First-principles data

At the a mean-field microkinetic model on RPBE//rev-vdW-DF2 (worse than guessing on published processes) level, thermal ALD of NiSi on Ni/Si-terminated NiSi(111) using NiCl2 and then SiH3Cl (doses: 10 Pa for 2 s then 100 Pa for 10 s, with 5 s purges) (remark: this model missed its lab check; growth from the precursor alone may be false; some by-products' volatility is assumed; self-limited growth, off the film's composition; the amount may depend on the film's assumed reach) shows a net growth per cycle (GPC) of Ni at 400 °C of 3.5 atoms/nm² and a net growth per cycle (GPC) of Si at 400 °C of 1.7 atoms/nm².
According to a mean-field microkinetic model on r2SCAN+rVV10//rev-vdW-DF2 (worse than guessing on published processes), thermal ALD of Ni2Si on Ni-terminated δ-Ni2Si(100) (axes b < a < c) from Ni(EtCp)2, then Si2H6 (doses: 10 Pa for 2 s then 100 Pa for 10 s, with 5 s purges) (remark: this model missed its lab check; growth from the precursor alone may be false; the model has no sink for the precursor's carbon, so any that stays limits growth; saturation is unsure, as dense layers rebuild the surface; no growth of Ni2Si, with solid C favoured; that may be false, as this functional puts deposition too far uphill) has a net growth per cycle (GPC) of Ni at 100 °C of 0.00 atoms/nm², a net growth per cycle (GPC) of Si at 100 °C of 0.00 atoms/nm², a net growth per cycle (GPC) of Ni at 300 °C of 0.0070 atoms/nm², a net growth per cycle (GPC) of Si at 300 °C of 0.014 atoms/nm², a net growth per cycle (GPC) of Ni at 400 °C of 0.00 atoms/nm² and a net growth per cycle (GPC) of Si at 400 °C of 0.00 atoms/nm².
At the a mean-field microkinetic model on RPBE//rev-vdW-DF2 (worse than guessing on published processes) level, thermally activated (plasma-free) ALD of NiSi2 on NiSi2(111) with Si termination, exposures in the order NiCl2, SiHCl3, H2 (doses: 10 Pa for 2 s then 100 Pa for 10 s then 100 Pa for 10 s, with 5 s purges) (remark: this model missed its lab check; growth from the precursor alone may be false; some by-products' volatility is assumed; saturation is unsure, as dense layers rebuild the surface; no growth of NiSi2; that may be false, as this functional puts deposition too far uphill) shows a net growth per cycle (GPC) of Ni at 100 °C of 0.00 atoms/nm², a net growth per cycle (GPC) of Si at 100 °C of 0.00 atoms/nm², a net growth per cycle (GPC) of Ni at 300 °C of 0.00 atoms/nm² and a net growth per cycle (GPC) of Si at 300 °C of 0.00 atoms/nm².